Calculated properties

tetragonal O₃SrTi, pair made of sodium at the strontium position and scandium at the titanium position, charge -1, spin 1/2, about C1 symmetry, nucleus: Sr with 12 O at 2.63 to 2.88 Å, 2.87 Å from the atom with the most spin by PBEsol on HSE06 geometries (remark: this charge is never the stable one; some of the distortion may be the host's own; the isotropic part lacks core polarization) → isotropic ⁸⁷Sr hyperfine coupling constant 2.05 MHz, dipolar hyperfine coupling constant T of ⁸⁷Sr (A∥ = a_iso + 2T) -0.08 MHz